| Formula | Symmetry | System | Method | Remark | Isotropic ²⁹Si hyperfine parameter A_iso [MHz] | ²⁹Si anisotropic HFCC A_aniso (A∥ = A_iso + 2A_aniso) [MHz] |
|---|---|---|---|---|---|---|
| c-elemental silicon | - | Si self-interstitial, charge -1, spin 1/2, about C2v symmetry, nucleus: Si with 4 Si at 2.36 Å, 5.37 Å from the atom with the most spin, mean of 4 alike | DD-PBE0 on HSE06 geometries | probably depends on the cell's size; sensitive to the k-mesh; the isotropic part lacks core polarization | -7.37 | -0.18 |
| β-trisilicon tetranitride | P63/m | As at the N position, charge -3, spin 1/2, on the N site with 3 Si at a mean 1.74 Å, about C1 symmetry, nucleus: Si with 3 N at 1.86 to 1.88 Å, 2.67 Å from the atom with the most spin | r²SCAN on HSE06 geometries | this charge is never the stable one; the isotropic part lacks core polarization | 13.6 | -13.6 |
| α-quartz silicon(IV) oxide | - | Li interstitial defect, charge 0, spin 1/2, about C1 symmetry, nucleus: Si with 4 O at 1.65 to 1.76 Å, with the most spin | PBEsol on HSE06 geometries | this charge is never the stable one; its structure isn't quite that of the measured centre; the isotropic part lacks core polarization | -944 | -33.5 |
| sinoite (disilicon dinitride oxide) | - | O on the N site, charge -2, spin 1/2, about C1 symmetry, nucleus: Si with 2 O at 1.66 to 1.78 Å and 2 N at 1.80 to 1.82 Å, with the most spin | HSE | this charge is never the stable one; the isotropic part lacks core polarization | -539 | -28.7 |
| 4H-carborundum | - | Cu at the Si position, 4H polytype, charge -2, spin 1/2, on the hexagonal site of Si, about Cs symmetry, nucleus: Si with 4 C at 1.81 to 1.91 Å, 3.08 Å from the atom with the most spin, mean of 2 alike | DD-PBE0 on HSE06 geometries | the isotropic part lacks core polarization | -7.35 | -0.91 |
| zincblende Si0.5Ge0.5 | - | missing Ge atom neighboring a F interstitial defect, an ordered alloy, charge -1, spin 1, about Cs symmetry, nucleus: Si with 4 Ge at 2.40 to 2.42 Å, 2.42 Å from the atom with the most spin, mean of 2 alike, the lower in isotropic coupling's size of 2 such | HSE | the isotropic part lacks core polarization | -11.2 | -2.58 |